Task: estimate the DD-PBE0 on HSE06 geometries result for a complex of Zn-site Al and interstitial O in InGaZnO4 (P2/m) (Ga and Zn ordered in rows, charge 0, spin 1/2, about C1 symmetry, nucleus: Al with 5 O at 1.79 to 1.87 Å, part of the defect, 1.79 Å from the atom with the most spin) (remark: this charge is never the stable one; the isotropic part lacks core polarization).
Answer: isotropic component of the aluminum-27 hyperfine interaction -29.1 MHz and ²⁷Al anisotropic hyperfine constant b (A∥ = a + 2b) -0.88 MHz